Computed values

HSEsol gives Zr8Ir5RhCo2 (space group Cm) (remark: doubtful: it includes the strain energy of another functional's geometry) an energy of mixing from Zr4Rh3Co and Zr4Ir3Co in the Pm structure of -7.255 meV/atom.